Crystal & Case & Theory & Remark & ΔBE(In 3d5/2) vs. the substrate peak [eV] \\
\hline
clean amorphous InGaZnO₄ surface & surface In atom (bonded to 3 O, and to C of the adsorbate; 0.5 Å below the adsorbate-free surface's top heavy atom) beside reacted MgCp2 (split into C5H5Mg (on O and Zn) and C5H5 (on In)), surface concentration Γ = 0.86 nm⁻² & HSE06 ΔSCF on r²SCAN+rVV10 geometries & its lab check passed, but had no case like this; one small patch, and a learned potential made the glass; other products may be lower & -0.22 \\